Simulation summary

| Crystal | Space group | System | Method | Remark | Em (H_i, lowest-barrier path) [eV] |
|---|---|---|---|---|---|
| Magnéli phase V5O9 | P-1, triclinic | - | r2SCAN+U (on a learned potential's structures, which DFT didn't relax again where its forces were small, with any size correction from that potential's own relaxations) | - | 1.21 |
| hexagonal GdInO3 | P63cm, hexagonal | - | r2SCAN (on a learned potential's structures, which DFT didn't relax again where its forces were small, with any size correction from that potential's own relaxations) | - | 0.567 |
| scheelite-type LiGdMo2O8 | I-4, tetragonal | ion: H, by: interstitial, directions: 1 | r2SCAN (on a learned potential's structures, which DFT didn't relax again where its forces were small, with any size correction from that potential's own relaxations) | here with no correction for the supercell's size | 0.55 |
| cubic Ca6HfO8 | Fm-3m, cubic | - | r2SCAN (on a learned potential's structures, which DFT didn't relax again where its forces were small, with any size correction from that potential's own relaxations) | - | 1.519 |
| MnFe7(PO4)8 | Pm | - | r2SCAN+U (on a learned potential's structures, which DFT didn't relax again where its forces were small, with any size correction from that potential's own relaxations) | - | 0.277 |
| monoclinic MoSi2O6 | C2/c, monoclinic | - | r2SCAN+U (on a learned potential's structures, which DFT didn't relax again where its forces were small, with any size correction from that potential's own relaxations) | here with no correction for the supercell's size | 0.926 |
| scheelite-type SrMoO4 | I41/a, tetragonal | - | r2SCAN (on a learned potential's structures, which DFT didn't relax again where its forces were small, with any size correction from that potential's own relaxations) | - | 0.363 |
| Gd2MoO6 | C2/c | - | r2SCAN (on a learned potential's structures, which DFT didn't relax again where its forces were small, with any size correction from that potential's own relaxations) | - | 0.398 |
| orthorhombic Nd3FeO6 | Cmc21, orthorhombic | - | r2SCAN+U (on a learned potential's structures, which DFT didn't relax again where its forces were small, with any size correction from that potential's own relaxations) | here with no correction for the supercell's size | 0.389 |
| monoclinic BaCaVO(PO4)2 | P21/c, monoclinic | - | r2SCAN+U (on a learned potential's structures, which DFT didn't relax again where its forces were small, with any size correction from that potential's own relaxations) | here with no correction for the supercell's size | 0.748 |
| rhombohedral LuGa(BO3)2 | R-3, rhombohedral | - | r2SCAN (on a learned potential's structures, which DFT didn't relax again where its forces were small, with any size correction from that potential's own relaxations) | - | 0.672 |
| olivine-type MgMnGeO4 | - | - | r2SCAN+U (on a learned potential's structures, which DFT didn't relax again where its forces were small, with any size correction from that potential's own relaxations) | - | 0.256 |
| tetragonal MgZnSnO4 | P4122, tetragonal | ion: H, by: interstitial, directions: 1 | r2SCAN (on a learned potential's structures, which DFT didn't relax again where its forces were small, with any size correction from that potential's own relaxations) | - | 0.37 |